DFT results

With r²SCAN+rVV10 with HSE06 band edges, we obtain for a Zn_Ag center in InZnAgSe3 (space group Cm, monoclinic) (under the most favorable growth conditions for the defect) a charge-state +1 formation energy (E_F at the VB maximum) of -0.26 eV and a charge-state 0 formation energy (E_F at the VB maximum) of 0.68 eV.
With r²SCAN+rVV10, we obtain for a neutral Ga vacancy in GaGeTe (space group R-3m) (Ga-rich) an unrelaxed E_form of 2.22 eV.
With r2SCAN, we obtain for the (101) surface of Sc2ZrN (space group Immm) (ending in Sc over ZrN) a surface relaxation Δz of the outer Sc atoms (relative to the slab center, outward positive) of -0.20 Å.
Calculations on the (010) surface of Al4Gd4O11 (space group Pm, monoclinic) (half a plane of Gd2O termination above 2 O, from the bulk band edges) with HSE06 yield an IP of 2.5 eV.
Calculations on a C_Bi center in BiAl2Sb (space group I-42d, tetragonal) (under the most favorable growth conditions for the defect) with r²SCAN+rVV10 with HSE06 band edges yield a formation energy (E_F = E_g/2) of 1.65 eV.
Calculations on a Mg_Al center in Al2GeO4F2 (space group Pnma, orthorhombic) (under the most favorable growth conditions for the defect) with r²SCAN with HSE06 band edges (remark: further charges may be stable) yield a charge-state 0 formation energy (E_F at the VB maximum) of 1.83 eV and a charge-state -1 formation energy (E_F at the VB maximum) of 3.76 eV.
With HSE06, we obtain for the (La_Zr + Y_Zr) complex in m-ZrO2 (remark: the host may rearrange around La_Zr–Y_Zr(+1); the host may rearrange around La_Zr(+1)) an E_b (positive if bound) for (La_Zr-Y_Zr)[+1] from La_Zr[+1] + Y_Zr[0] of 0.93 eV.
Calculations on the (001) surface of MgP4 (space group P2_1/c, monoclinic) (half a plane of Mg termination above P, from the bulk band edges) with HSE06 yield an IP of 5.0 eV.
With HSE06, we obtain for the (102) surface of GaAg2BS4 (space group I-4, tetragonal) (2 S termination above Ag2GaBS, from the bulk band edges) an IP of 6.4 eV.
With r²SCAN with HSE06 band edges, we obtain for Co on Hf's site in RbLiHfS3 (space group Cmcm) (in the growth that favours it most) a charge-state +3 formation energy (E_F at the VB maximum) of 1.11 eV, a charge-state +2 formation energy (E_F at the VB maximum) of 1.11 eV, a charge-state +1 formation energy (E_F at the VB maximum) of 1.49 eV, a charge-state 0 formation energy (E_F at the VB maximum) of 2.08 eV, a charge-state -1 formation energy (E_F at the VB maximum) of 2.80 eV and a charge-state -2 formation energy (E_F at the VB maximum) of 4.04 eV.
With r²SCAN+rVV10, we obtain for the (131) surface of La6As5Se (space group C2/m) (ending in La6As5Se over La6As5Se) a surface relaxation Δz of the outer La atoms (relative to the slab center, outward positive) of -0.10 Å, a surface relaxation Δz of the outer As atoms (relative to the slab center, outward positive) of 0.00 Å and a surface relaxation Δz of the outer Se atoms (relative to the slab center, outward positive) of 0.04 Å.
With HSE06, we obtain for the (010) surface of CrAlSe3 (space group Cmc2_1, orthorhombic) (Se termination above Se and Al, from the bulk band edges) an electron affinity (EA) of 5.0 eV.
With r²SCAN+rVV10, we obtain for the (110) surface of anti-Th3P4-type La4Sb3 (Sb termination above La and, on the other side, La termination above Sb) an average surface formation energy of 1.07 J/m² and a directionally averaged mean tensile surface stress f of 0.3 N/m.
Calculations on a substitutionally disordered alloy of Co21Ge1.5W0.5B6 (space group Fm-3m, cubic) with r2SCAN yield a heat of formation of -0.1 eV/atom.
With HSE06, we obtain for F on O's site in Sr2MgWO6 (space group I4/m) (site 8h at 0.22 0.29 0) (remark: further charges may be stable) an ε(+1/0) − E_v of 3.96 eV and a donor ionization energy (+1/0) of 0.50 eV.
With r²SCAN with HSE06 band edges, we obtain for a F_Se center in Be2ZnSe3 (space group Cc, monoclinic) (4a site at (0.14, 0.1, 0.39)) an ε(+1/-1) − E_v of 1.97 eV and an E_c − ε(+1/-1) of 1.56 eV.